Computed values

crystal, symmetry, method, remark, "energy of mixing ΔE_mix (reference states: Cs₂KAt₃ and Cs₂NaAt₃, both in space group P3̄m1) [meV per atom]"
Cs₄KNaAt₆, C2/m, PBEsol0, doubtful: it includes the strain energy of another functional's geometry, 1.901